compound	space group	theory	cell volume per atom [A^3/atom]
Al2PAs	P3m1	DFT (PBEsol)	21.6
Tl3Br2I	P-6m2	DFT (PBEsol)	36.7
Pb8Se3STe4	I4/mmm	r2SCAN meta-GGA	32.0
CsRbSnI6	F-43m	PBEsol+D3(BJ)	38.2